With rev-vdW-DF2, we obtain for the reaction AlH(dmap)* → AlH* + dmap* on Al/Cu-terminated η2-CuAl(001) (axes b < c < a) (dmap: 1-dimethylamino-2-propoxide) (remark: this method missed its lab check) a barrier height from the adsorbed reactant to the transition state of 1.19 eV.
With harmonic transition-state theory on RPBE//rev-vdW-DF2, we obtain for the reaction Si3H8* → SiH3SiH2* + SiH3* on Si-terminated TaSi2(10-12) precovered with 3.9 N(CH3)2 per nm² (1.53 nm² cell) (remark: the surface itself rearranges; an adsorbed state may be short-lived; the layer rearranges into a higher form than its reference, and a lower one may exist; only an estimate, as no saddle converged) a log₁₀(k_−1/s⁻¹), reverse step, per site with θ = 1 for each reacting adsorbate, T = 300 °C of -6.1.
Calculations on an O atom (bonded to 2 Ga and 1 Zn; to 2 Ga and 2 Zn without the defect; 1.22 Å from the defect) at an O vacancy with one H 2.1 Å away (charge +1; as H on metal; the missing O was bonded to 3 Ga; the metals nearest to the vacant site are Ga at 1.9 Å, Ga at 2.2 Å, Ga at 2.4 Å, Zn at 2.6 Å and Zn at 2.7 Å) in a-Ga-Zn-O (cation ratio Ga:Zn = 1:2) with LAK on r2SCAN geometries (remark: such values missed their lab check; a learned potential made the glass) yield a ¹⁷O quadrupole coupling constant (C_Q) of 4.44 MHz.
Calculations on acetic acid adsorbed on fluorinated monoclinic ZrO2(001), with 7.5 bridging F per nm² (coverage 0.93 per nm², intact) with r2SCAN+rVV10 yield a surface distortion energy of 0.31 eV, a deformation energy of the adsorbate of 0.26 eV, an adsorbate-slab interaction energy, excluding deformation energies of -2.15 eV and a non-local dispersion part of the adsorption energy of -0.25 eV.
With harmonic transition-state theory on rev-vdW-DF2, we obtain for the reaction Ti(N(CH3)2)2Cl2* → Ti(N(CH3)2)2Cl* + Cl* on Al-terminated γ-TiAl(110) precovered with 7.3 CH3 per nm² (1.37 nm² surface supercell) (remark: this method missed its lab check on clean surfaces' barriers; the barrier may be far too high, as the path may not begin at the reactant's lowest pose; the surface itself rearranges; counts from the reactant's rearranged layer; any barrier to entering the layer is left out; may be too fast, as any rise to the separated fragments isn't counted) a log10 of the reactive sticking coefficient at 300 °C, neglecting site blocking by the layer of -8.9.
Calculations on the S-Si pair (S_O–Si_Hf) in baddeleyite-type hafnia (charge -1, spin 1/2, on the O site with 4 Hf at a mean 2.20 Å, about C1 symmetry, nucleus: S with 1 Si at 2.26 Å and 3 Hf at 2.46 to 2.50 Å, part of the defect, 2.26 Å from the atom with the most spin) with HSE06 hybrid DFT (remark: this charge is never the stable one; the isotropic part lacks core polarization) yield a ³³S HFC tensor principal component (smallest in magnitude) of 120 MHz, a ³³S principal hyperfine coupling constant of intermediate magnitude of 121 MHz and a ³³S principal hyperfine coupling constant of largest magnitude of 134 MHz.
Calculations on 4H-SiC (P63mc) doped with manganese to 3.0×10²¹ cm⁻³ (6.25% of the silicon sites) (periodic supercell, dopant charge state q = 0, k site next to 4 C, undoped r2SCAN cell parameters, site point group 3m, SOC not included) with r2SCAN meta-GGA (remark: not checked against measurements; another form is close in energy, and other methods may prefer it; the conduction band edge is ill-defined) yield a shift on doping of the fourth-lowest level into which the conduction band edge splits (minority spin) of 0.197 eV, a spectral weight of the fourth-lowest level into which the conduction band edge splits (minority spin) of 18 %, a shift on doping of the fifth-lowest level into which the conduction band edge splits (minority spin) of 1.088 eV and a spectral weight of the fifth-lowest level into which the conduction band edge splits (minority spin) of 8 %.
With G0W0@ωB97X-D3(BJ)//ωB97X-D3(BJ), we obtain for gaseous PO2Cl (name: chlorodioxophosphorus) an IE of occupied level 7, numbered from the top with degenerate levels merged of 16.0 eV, an IE of occupied level 8, numbered from the top with degenerate levels merged of 16.6 eV and an IE of occupied level 9, numbered from the top with degenerate levels merged of 19.3 eV.
With HSE06 ΔSCF on r2SCAN geometries, we obtain for a Ga atom (neighbours O at 1.92, 1.94, 1.97, 2.00, 2.03 and 2.26 Å; nearest metal Ga at 2.74 Å) in amorphous In-Ga-Zn oxide (In:Ga:Zn = 1:4:1) (defect-free, quenched sample 8) (remark: not checked against measurements; a learned potential made the glass) a Ga 2p core-level shift (CLS) from the mean Ga binding energy in the pristine film of -0.10 eV.
With r2SCAN meta-GGA, we obtain for an O atom (bonded to 2 In and 2 Zn at 1.94 to 2.12 Å) in a-In-Zn-O (cation ratio In:Zn = 5:1) (non-defective cell, melt-quench realization 4) (remark: such values missed their lab check; a learned potential made the glass) a ¹⁷O quadrupole coupling constant (C_Q) of 2.33 MHz and a quadrupolar asymmetry parameter ηQ of 0.19.
With ωB97M-V//ωB97X-D3(BJ), we obtain for the gas-phase oxidative addition NbCp(CO)3 + CH3OH → NbH(CH3O)Cp(CO)3 (remark: this method missed its lab check on transition metals' reaction enthalpies) a heat of reaction ΔH at 298 K of -96.3 kJ mol⁻¹, a free enthalpy of reaction ΔrG at 100 °C and 1 bar of -35.4 kJ mol⁻¹, a free enthalpy of reaction ΔrG at 200 °C and 1 bar of -18.6 kJ mol⁻¹, a free enthalpy of reaction ΔrG at 300 °C and 1 bar of -1.9 kJ mol⁻¹ and a free enthalpy of reaction ΔrG at 400 °C and 1 bar of 14.6 kJ mol⁻¹.
With HSE06 on r2SCAN geometries, we obtain for an O atom (bonded to 2 Ga and 1 Zn; 2.82 Å from the defect) at an O vacancy (charge +2; the missing O was bonded to 2 Ga and 1 Zn; nearest metals Zn at 1.7 Å, Ga at 2.2 Å, Ga at 2.6 Å, Ga at 3.1 Å and Zn at 3.1 Å) in a-Ga-Zn-O (cation ratio Ga:Zn = 2:1) (remark: such values missed their lab check; a learned potential made the glass; includes a lasting rearrangement of the glass) a ¹⁷O quadrupole coupling constant (C_Q) of 6.15 MHz.
Calculations on CH₂C(CH₂)NH₂/NiSi(010) (Ni/Si-terminated, axis convention b < a < c) with optB88-vdW//rev-vdW-DF2 (remark: the same calculation in rev-vdW-DF2 missed its lab check) yield an E_form (ref. CH₄(g), NH₃(g), H₂(g)) of 1.54 eV.
Calculations on the gas-phase protolysis Mo(N(CH3)2)4 + (CH3)2NNH2 → Mo(CH3N(CH3)NH)(N(CH3)2)3 + HN(CH3)2 with r2SCAN-D4//ωB97X-D3(BJ) (remark: the same calculation in ωB97M-V missed its lab check on activation energies; part of the path wasn't followed, so the barrier may be higher) yield a Δ‡H at 298 K (singlet PES, referenced to separated reactants) of 55.0 kJ mol⁻¹.
Calculations on a substitutional Sb impurity at the Y site in bixbyite yttria (energetically preferred configuration in each charge state) with HSE06 hybrid DFT (remark: not checked against measurements) yield a P_min (q = +2, EF at VBM), lowest principal value of the elastic dipole tensor Pij (P > 0 for expansion) of -9.4 eV, an intermediate principal double-force moment of the defect (elastic dipole, positive = expansive), charge +2, Fermi level at the top of the valence band of -9.4 eV and a largest principal value of the elastic dipole tensor in charge state +2 with the Fermi level at the VBM (positive for lattice expansion) of -6.1 eV.
Calculations on B on Si's site next to interstitial Cu in α-quartz SiO2 [P3221] (net spin 0 μB at charge 0 and 1 μB at charge -1) with r2SCAN + one-dimensional multiphonon theory with HSE06 coupling (remark: one charge is never the lowest (negative U); the carrier changes its orbital on the way; from an extrapolated curve; such values missed their lab check badly, and real capture can be far faster) yield an electron-capture cross section of the 0 charge state at 300 K, direct multiphonon process of 3.8e-21 cm².
Calculations on the aqueous half-reaction [TiOF3(OH)]²⁻ + H⁺ + e⁻ ⇌ [TiF3(OH)2]²⁻ with ωB97M-V/C-PCM//B3LYP-D4 with no outer waters (remark: the same calculation in ωB97M-V/SMD missed its lab check) yield a standard reduction potential on the SHE scale of -0.59 V.
Calculations on wurtzite AlN with Zn on 16.7% of the cation sites and Si on 16.7% of the cation sites ((0001) film at -3% biaxial strain, one quasi-random Al32Zn8Si8N48 cell, uniform polarization reversal through the layered hexagonal structure) with r2SCAN meta-GGA (remark: the same calculation in r2SCAN+rVV10 missed its lab check; real films switch at far lower fields) yield a forward-switching intrinsic Ec, from the steepest gradient of the energy–polarization path of 61.4 MV/cm and an intrinsic coercive field from the maximum slope of the switching path, backward of 63.2 MV/cm.
With binary-encounter-Bethe (BEB) theory on G0W0 levels//ωB97X-D3(BJ), we obtain for gaseous Co(CO)3 (name: tricarbonylcobalt) (remark: not checked against measurements) a total electron-impact ionization cross section at 50 eV of 11.3 Å², a total electron-impact ionization cross section at 70 eV of 12.7 Å², a total electron-impact ionization cross section at 100 eV of 13.2 Å², a total electron-impact ionization cross section at 200 eV of 11.8 Å², a total electron-impact ionization cross section at 500 eV of 7.73 Å² and a total electron-impact ionization cross section at 1000 eV of 4.92 Å².
With RPBE//rev-vdW-DF2, we obtain for the CHNH* → HCN* + H* step on Al-terminated D0₂₃-ZrAl₃(110) (remark: not checked against measurements) a reaction energy with each species adsorbed separately of 0.20 eV.
Calculations on the Be-Ti pair (Be_Si–Ti_Si) in 4H-silicon carbide (4H polytype, charge 0, spin 1, on the hexagonal site of Si and the quasi-cubic site of Si, about Cs symmetry, nucleus: Ti with 4 C at 1.99 to 2.06 Å, part of the defect, 4.33 Å from the atom with the most spin) with PBEsol on HSE06 geometries (remark: transition-metal guests' couplings missed their lab check; much of the isotropic part may be the PAW potential's error; the orbital term is left out, and may be large) yield a ⁴⁷Ti isotropic hyperfine coupling constant of -1.14 MHz.
Calculations on the wet chemical oxidation of the Si-Si bond in silicon (cluster model Si(SiH₃)(OH)₂-SiH₃) by aqueous HO₂⁻ (microsolvated by 4 additional H2O, c(etchant) = 1 mol/L, oxidation in multiple steps) with r2SCAN-D4/SMD//B3LYP-D4 (remark: this method missed its lab check) yield a Δ‡G at 25 °C (greatest increase from the reactants or any preceding local minimum) of 34.9 kJ mol⁻¹ and a decadic logarithm of the Eyring–Polanyi rate per bond in s⁻¹ at 25 °C with etchant at 1 mol dm⁻³ of 6.7.
With r2SCAN meta-GGA, we obtain for Al on Si's site next to P on Si's site in HfSiO4 [I41/amd] (charge 0) a Bader atomic charge at a single O site (distance to defect centre: 1.8 Å) of -1.48 e, a Bader atomic charge at a single O site (distance to defect centre: 1.9 Å) of -1.42 e, an O Bader charge (mean of 2 atoms, 2.0 Å from defect centre) of -1.49 e, an O Bader charge (mean of 2 atoms, 2.1 Å from defect centre) of -1.42 e, a Hf Bader charge (mean of 2 atoms, 2.8 Å from defect centre) of 2.73 e and a Bader atomic charge at a single O site (distance to defect centre: 3.3 Å) of -1.48 e.
Calculations on the reaction Cu(hfac)(vtms)(g) + 18/5 H2O(g) → Cu(s) + vtms(g) + 14/5 CO2(g) + 11/10 C2H2(g) + 6 HF(g) (hfac: hexafluoroacetylacetonate, vtms: vinyltrimethylsilane, SiC5H12) with ωB97M-V with measured sublimation enthalpies (remark: this method missed its lab check) yield a change in enthalpy on reaction, ΔH, at 298 K of 0.39 eV.